DFT results

| formula | case | method | remark | homogeneous-switching coercive field from the path's steepest slope, forward [MV/cm] | intrinsic coercive field from max. dE/dP along the path, backward switching [MV/cm] |
|---|---|---|---|---|---|
| polar orthorhombic (Pca21) Hf0.5Zr0.5O2 with Ni on 6.25% of the cation sites and compensating vacancies on 3.12% of the O sites | stress-free, one quasi-random Hf15Zr15Ni2O62 cell, uniform polarization reversal through the tetragonal structure | PBEsol | the same calculation in r2SCAN+rVV10 missed its lab check; the tetragonal structure is distorted; real films switch at far lower fields | 11.6 | 14.5 |